Computed values

near-surface diffusion of H deeper into Ni/Si-terminated NiSi(111), cell axes with b < a < c, weakest-bound atom of 10.4 H/nm² adsorbed (8 per cell), the other adatoms kept on the surface, from the most stable site within the top 2.15 Å to the most stable site 2.15–4.3 Å below the surface
functional: BEEF-vdW on rescaled rev-vdW-DF2 geometries
remark: not checked against measurements; not the effective barrier, as the route passes a lower minimum that would trap the atom
energy of the saddle point relative to the starting site, without zero-point energy: 0.91 eV

zinc-blende InP (F-43m), P on In's site next to Se on P's site, in its lowest form at each charge
functional: DD-r2SCAN
minimum eigenvalue of the elastic dipole tensor P(q = +1), electron chemical potential at the VBM (positive for a defect that expands the host): -5.9 eV
median eigenvalue of Pij for q = +1 and EF = Ev (positive = lattice expansion): -5.9 eV
highest principal component of the elastic dipole tensor, P_max (charge state +1, Fermi level at the valence band maximum, positive for expansion of the host): 11.5 eV

α-quartz silicon dioxide (P3₂21), Hf_Si–As_Si pair, 0 charge state, S = 1/2, symmetry close to C1
functional: HSE
remark: this charge is never the stable one
net spin magnetization summed over all As sites: 0.43 electrons
net spin magnetization summed over all Hf sites: 0.00 electrons
net spin magnetization summed over all O sites: 0.55 electrons
net spin magnetization summed over all Si sites: 0.02 electrons

near-surface O migration away from the bulk at stepped Ir(211), O coverage 15.1 atoms/nm² (11 per cell), most weakly bound atom moving from its most stable subsurface site (depth ≤ 2.15 Å) to its most stable surface site, the rest staying adsorbed
functional: r2SCAN+rVV10 on rescaled rev-vdW-DF2 geometries
remark: not checked against measurements
Ea (overall, without ZPE): 2.54 eV

baddeleyite (zirconium oxide), Ga_Zr–C_O pair, charge +3, on the O site with 3 Zr at 2.05 to 2.16 Å, atom: Ga with 1 C at 1.92 Å and 4 O at 1.92 to 2.00 Å, part of the defect
functional: HSE06 ΔSCF on r2SCAN geometries
remark: such values missed their lab check, which had only other elements
ΔEB(Ga 2p) relative to Ga_Zr (q = -1): 0.59 eV

hexafluoroacetylacetone (enol) adsorbed on bare MgO(100), coverage 0.71 per nm², intact
functional: ωB97M-V//r2SCAN+rVV10
remark: not checked against measurements; at best metastable, as a reacted form is lower in r2SCAN+rVV10; a bond of the surface opens
E_slab+ads − E_slab − E_ads,free: -1.43 eV

wurtzite ZnO, clean (101̄0) surface, ordered monolayer of the sulfonic acid C18H38O3S (R-SO3H → RSO3* + H*, R = octadecyl, H* on a surface anion)
functional: r2SCAN+rVV10 on rev-vdW-DF2 geometries
remark: this kind of calculation missed its lab check
grafting density σ with minimum energy per molecule (σ = 2.39, 2.98 or 3.98): 2.39 molecules/nm²

hafnium dioxide (Pca2₁), Zr_Hf–Ta_Hf pair, charge 0, spin 1/2, about C1 symmetry, nucleus: Zr with 7 O at 2.04 to 2.28 Å, part of the defect, 3.77 Å from the atom with the most spin
functional: HSE
remark: hardly checked against measurements for such a metal; the isotropic part is numerically unsure by about 3 MHz; the electron may be partly the host's own; the isotropic part lacks core polarization
⁹¹Zr hyperfine interaction tensor eigenvalue closest to zero: 3.66 MHz
intermediate-magnitude principal value of the ⁹¹Zr hyperfine tensor: 4.50 MHz
largest-magnitude principal value of the ⁹¹Zr hyperfine tensor: 5.72 MHz

diamond cubic elemental silicon, Naᵢ–Au_Si pair, total spin moment of 1 μB in the +1 charge state and 0 μB in the 0 charge state
functional: HSE
remark: the spin is unsure; such barriers missed their lab check, and real ones can be far lower
Marcus-theory energy barrier to electron capture, initial charge +1: 1.10 eV
nonradiative hole capture barrier in the Marcus approximation, charge state 0 before capture: 0.05 eV

molybdenum (Im3̄m), Si-F complex (substitutional Si and off-center substitutional F on two Mo sites), 108-site cell, d_pair = 3.34 Å, site-to-site distance 2.73 Å, 1 host neighbor in common, CN(F–Mo) = 5
functional: r²SCAN
remark: this method missed its lab check on indium's pairs in Cu and Ag; may include binding to the vacancy beside F
binding energy (positive for attraction): 0.141 eV

monoclinic HfO2(001) on amorphous SiO2, interstitial H (charge +1; 0.5 Å into the amorphous SiO2 from the interface; nearest its centre are H at 0.0 Å, O at 1.0 Å and O at 2.2 Å) in a stack
functional: PBEsol on HSE06 geometries
remark: atoms' shifts narrowly missed their lab check; one small model of the interface
initial-state O 1s BE with the defect minus that without it, for one atom 2.8 Å from the defect center: 0.34 eV
initial-state Si 2p BE with the defect minus that without it, for one atom 2.9 Å from the defect center: 0.39 eV
initial-state Hf 4f BE with the defect minus that without it, for one atom 2.9 Å from the defect center: 0.63 eV
initial-state O 1s BE with the defect minus that without it, for one atom 3.1 Å from the defect center: 0.40 eV
defect-induced Si 2p XPS binding energy shift in the initial-state approximation, averaged over 2 atoms located 3.1 Å from the center of the defect: 0.42 eV
defect-induced O 1s XPS binding energy shift in the initial-state approximation, averaged over 2 atoms located 3.2 Å from the center of the defect: 0.34 eV

amorphous In-Ga-Zn oxide (In:Ga:Zn = 3:2:1), O atom (bonded to 2 Ga and 2 Zn at 1.88 to 2.37 Å), defect-free, quenched sample 6
functional: r²SCAN
remark: such values missed their lab check; a learned potential made the glass
¹⁷O quadrupolar coupling constant C_Q: 3.90 MHz
asymmetry parameter η of the electric field gradient tensor: 0.29